First-principles data

Q: What does revPBE give for the (10-10) surface of wurtzite GaN [P63mc] (11.2 Å film) (remark: doubtful: it includes the strain energy of another functional's geometry)?
A: The surface formation energy is 1.54 J/m^2.

Task: estimate the GGA-PBEsol result for a neutral Be interstitial in Cd3BeS2Se2 [Cmm2] (32-atom cell).
Answer: theoretical width of the largest electronic gap close to E_F 0.993 eV and theoretical electronic gap between occupied and empty levels 0.993 eV

Task: estimate the HSE06@PBE result for a Nb2O5(010) slab [Pmmn] (19.3 Å thick film).
Answer: ionization potential 6.96 eV
Experiment gives Nb2O5 (phase not stated) an ionisation energy of 7.79 eV.

Task: estimate the r2SCAN+rVV10 result for a Co3NiSi2(010) slab [P2_1/m] (3.7 Å thick film).
Answer: density of electronic states g(E) within roughly 0.2 eV on either side of the Fermi level 1.430 states/eV per atom

Q: What does HSE06@PBE give for a nanosheet of In3Se2S [Cm] (1 ML)?
A: The ionization potential is 6.56 eV.

Q: What does GGA-PBE give for the (001) surface of Hf3Zr2 [C2/m] (7.2 Å film)?
A: The mean NN distance is 3.037 Å, the slab thickness d between the centres of the outermost atoms is 5.887 Å and the separation of the closest pair of atoms is 2.969 Å.

Q: What does GGA-PBEsol give for NaTh [Cmmm] (remark: doubtful: the cell and its end members may not have kept one structure)?
A: The mixing energy relative to Th and Na in the Fm-3m structure is 380.7 meV per atom.

Task: estimate the PET-OMat-S (machine-learned potential) result for a PtNiGe2(100) slab [Pmn2_1] (7.3 Å thick film).
Answer: surface formation energy 1.12 J/m^2

Task: estimate the GGA-PBEsol result for Al replacing Ge in GeSi2N4 [Imma] (substituted fraction x = 1/4) (remark: doubtful).
Answer: energy of substitution -1.44 eV

Task: estimate the GGA-PBE result for an YNbO4(001) slab [P2_1] (15.8 Å thick film).
Answer: electron affinity χ 0.91 eV

Task: estimate the GGA-PBEsol result for Hg replacing Ga (next to 3 As and 1 P) in Ga3Al2P3As2 [Cm] (x_Hg = 11.1%).
Answer: theoretical width of the largest electronic gap close to E_F 1.103 eV and theoretical electronic gap between occupied and empty levels 0.000 eV

Q: What does GGA-PBE give for Ce replacing La in tetragonal LaC2 (substituted fraction x = 1/8)?
A: The cell length a is 3.929 Å, the cell parameter along the c axis is 6.546 Å, the ⟨d⟩ from the doped site to its 10 NNs is 2.766 Å and the change in cell volume per atom is -1.412 %.